Calculated properties

| compound | symmetry | case | method | remark | result |
|---|---|---|---|---|---|
| Ga1 Ni6 Ta1 | P-6m2 | neutral vacancy on the Ni sublattice (site 1 of 2), 24-atom cell | r2SCAN+rVV10 | - | electronic DOS in a window of about ±0.4 eV centered on the Fermi energy 0.599 states/eV per atom |
| V4InAlC2 | P-6m2 | (11-20) surface, 4.4 Å film | DFT (PBEsol) | - | E_surf 2.65 J m-2 |
| Fe1 Ga1 Zr4 (110) surface | P4/mcc | 4.6 Å film | HISS | - | electronic DOS in a window of about ±0.2 eV centered on the Fermi energy 0.893 states/eV per atom |
| NiAs-type titanium monosulfide | - | - | LAK | - | electronic DOS in a window of about ±0.4 eV centered on the Fermi energy 0.604 states/eV per atom |
| As1 Sc1 Te1 (010) surface | Pnma | 9.7 Å film | r2SCAN meta-GGA | - | E_surf 0.97 J m-2 |
| Pb4 S1 Se2 Te1 (11-20) surface | R3m | 10.8 Å film | optPBE-vdW | - | IP 4.84 eV |
| Al4 Rh1 Ru3 | I4/mmm | - | DFT (PBEsol) | - | volume 13.1 Å^3/atom |
| Zr2Ta2WC5 | C2/m | (100) surface, 18.4 Å film | r2SCAN+SOC | - | electronic DOS in a window of about ±0.2 eV centered on the Fermi energy 0.273 states/eV per atom |
| Au10 Nb1 V1 | C2/m | - | r2SCAN meta-GGA | not the ground state | bulk modulus B 148 GPa |
| As1 Mg1 Pd2 (001) surface | Pnma | 14.0 Å film | DFT (PBEsol) | - | E_surf 1.09 J m-2 |
| As1 Rh1 Ti1 | P31m | neutral vacancy on the As sublattice (next to 6 Rh and 3 Ti), 27-atom cell, from the pure elements | HSE06 hybrid DFT | doubtful: it includes the strain energy of another functional's geometry | formation enthalpy 2.56 eV |
| As6 Mg4 Rh7 | Im-3m | neutral vacancy on the As sublattice, 34-atom cell | DFT (PBEsol) | - | electronic DOS in a window of about ±0.4 eV centered on the Fermi energy 0.359 states/eV per atom |
| Mo1 Nb1 W4 (11-20) surface | P3m1 | 4.5 Å film | PET-OMAD-S (machine-learned potential) | - | E_surf 3.09 J m-2 |
| Sn4SeTe3 | P2/c | As substituting for Se, 1 in 4 | TM | doubtful: it includes the strain energy of another functional's geometry | ΔE_sub 0.73 eV |
| In2GaAl3P6 | P3m1 | neutral P vacancy (site 1 of 6), 36-atom cell, from the pure elements | r2SCAN meta-GGA | - | formation enthalpy 2.76 eV |
| ZrSn3Se8 | P2/m | sheet, 1 layer | HSE06+D3 | - | average nearest-neighbor distance ⟨dNN⟩ 2.688 angstrom; z_max − z_min of the atomic positions 3.212 angstrom; a-axis length 3.797 angstrom; unit-cell edge length b 13.24 angstrom |
| Ag1 Ga1 Sc1 | P-62m | - | r2SCAN+D3(BJ) | - | electronic DOS in a window of about ±0.2 eV centered on the Fermi energy 0.390 states/eV per atom |
| MgCrF6 | P312 | - | r2SCAN meta-GGA | - | a-axis length 4.782 angstrom; unit-cell parameter c 4.503 angstrom; calculated density 3.543 g/cc; average nearest-neighbor distance ⟨dNN⟩ 1.849 angstrom; shortest interatomic distance d_min 1.828 angstrom |
| Mo1 S3 Te1 W1 | R3m | neutral vacancy on the Te sublattice, 54-atom cell, from the pure elements | SCAN+rVV10 | doubtful: it includes the strain energy of another functional's geometry | formation enthalpy 1.27 eV |
| Cu2 Hg1 Se2 Si1 Te2 | Aem2 | - | MACE-MPA-0+D3(BJ) (machine-learned potential) | - | volume 25.1 Å^3/atom |
| Ag3 Pt1 | I4/mmm | - | EAM (force field) | - | lowest ω_opt(Γ) (< 0 if imaginary) 111.7 1/cm |
| La10Ge3As3 | P31m | neutral H interstitial, 48-atom cell | r2SCAN meta-GGA | - | largest displacement of a host atom 0.037 angstrom |
| Au2 Cu1 | - | film with its surfaces parallel to the (001) planes, about 11 Å thick, with Ag for the outermost Au | r2SCAN meta-GGA | doubtful | electronic DOS in a window of about ±0.2 eV centered on the Fermi energy 0.261 states/eV per atom |
| Ga3 In5 Se5 Te3 | P1 | neutral vacancy on the Se sublattice (site 2 of 5), 32-atom cell | r2SCAN+D4 | - | calculated widest band gap in the vicinity of the Fermi level 0.379 eV; calculated highest occupied to lowest unoccupied eigenvalue gap 0.379 eV |
| Al1 La6 Sb2 | - | film with its surfaces parallel to the (10-10) planes, about 7 Å thick (on the ordered crystal's own axes) | EV93 | - | calculated electronic band gap 0.00 eV |
| Cu5 Ge1 Pt2 (100) surface | Pbam | 13.1 Å film | DFT (PBEsol) | - | E_surf 1.86 J m-2 |
| Ge3 I2 S2 | C2/m | - | DFT-LDA | doubtful: it includes the strain energy of another functional's geometry | E_form -0.45 eV/atom |
| Ir3 Mn1 (111) surface | Pm-3m | 4.4 Å film | MACE-MPA-0 (machine-learned potential) | - | E_surf 2.38 J m-2 |
| S1 Se2 Zn3 (100) surface | I-4m2 | 7.8 Å film | r2SCAN meta-GGA | - | EA 3.50 eV |
| PdSnS | P213 | neutral S-on-Pd antisite, 24-atom cell | r2SCAN meta-GGA | - | mean outward displacement of first-shell atoms from the defect site 0.180 angstrom; largest displacement of a host atom 0.215 angstrom |
| Al1 Hf1 Pd14 | P4/mmm | neutral vacancy on the Pd sublattice (site 3 of 5), 32-atom cell | r2SCAN meta-GGA | - | mean outward displacement of first-shell atoms from the defect site -0.027 angstrom; largest displacement of a host atom 0.033 angstrom |
| Mo3 Nb1 S7 Se1 | Pm | Cr-on-Mo substitution (next to 6 S), 1 in 6 | vdW-DF-cx | doubtful: it includes the strain energy of another functional's geometry | ΔE_sub 0.85 eV |